| Crystal | Symmetry | System | Theory | Remark | Result |
|---|---|---|---|---|---|
| AlGa2Zn9 | P4/mmm | neutral zinc monovacancy, 2e (0, 0.5, 0.5), Zn-rich environment | r²SCAN | - | formation energy before geometry optimization 0.25 eV |
| GaMg3Zn | C2/m | neutral gallium monovacancy, Ga-rich limit | r²SCAN | - | formation energy before geometry optimization 0.82 eV |
| N3O11RbU | R-3c | neutral uranium monovacancy, U-rich limit | r²SCAN | - | formation energy before geometry optimization 21.29 eV; Δμ_tot 0.0 Bohr magnetons |
| Nd2O2Se | P-3m1 | neutral oxygen monovacancy, O-rich limit | r²SCAN | - | formation energy before geometry optimization 6.58 eV; net magnetic moment change without the 4f contribution 0.0 Bohr magnetons |
| ordered NiGe0.125Si0.875 | P-1 | neutral silicon monovacancy, 2i site at (0.45, 0.86, 0.63), Si-rich conditions | r²SCAN | - | formation energy before geometry optimization 1.99 eV; Δμ_tot 0.0 Bohr magnetons |
| L21 Co2GaMn | - | neutral gallium monovacancy, Ga-rich limit | r²SCAN | ends as Co on Ga's site beside a vacancy of Co | formation energy before geometry optimization 4.46 eV; Δμ_tot 6.5 Bohr magnetons |
| ScMn6Sn6 | P6/mmm | neutral Sc vacancy, Sc-rich | r²SCAN | - | formation energy before geometry optimization 2.28 eV; Δμ_tot 0.5 Bohr magnetons |
| Nb5Si3B | P63/mcm | neutral Nb vacancy, site 4d at 1/3 2/3 0, Nb-rich | r²SCAN | - | formation energy before geometry optimization 2.65 eV; Δμ_tot 0.0 Bohr magnetons |
| sulvanite Cu3NbSe4 | - | neutral niobium monovacancy, Nb-rich limit | r²SCAN | - | formation energy before geometry optimization 6.18 eV; Δμ_tot 1 Bohr magnetons |
| RhSSb | P213 | neutral rhodium monovacancy, Rh-rich limit | r²SCAN | - | formation energy before geometry optimization 3.88 eV; Δμ_tot 1 Bohr magnetons |
| Ca6HfO8 | Fm-3m | neutral oxygen monovacancy, 24e (0.22, 0, 0), O-rich environment | r²SCAN | - | formation energy before geometry optimization 7.29 eV; Δμ_tot 0.0 Bohr magnetons |
| CrIr3 | Pm-3m | neutral Cr vacancy, Cr-rich | r²SCAN | - | formation energy before geometry optimization 3.24 eV; Δμ_tot -3.3 Bohr magnetons |
| Zr2NiP | P21/m | neutral Zr vacancy, site 2e at 0.22 0.25 0.42, Zr-rich | r²SCAN | - | formation energy before geometry optimization 4.10 eV; Δμ_tot 0.0 Bohr magnetons |
| B12BaH12 | P31c | neutral boron monovacancy, B-rich chemical potential, lattice site 6c, frac. coords. [0.21, 0.7, 0.26] | r²SCAN | - | formation energy before geometry optimization 7.11 eV; Δμ_tot 1 Bohr magnetons |
| inverse spinel O4SnZn2 | Imma | neutral tin monovacancy, Sn-rich limit | r²SCAN | - | formation energy before geometry optimization 11.45 eV; Δμ_tot 2 Bohr magnetons |
| α-B2O3 | P3121 | neutral boron monovacancy, B-rich limit | r²SCAN | - | formation energy before geometry optimization 11.33 eV; Δμ_tot 1 Bohr magnetons |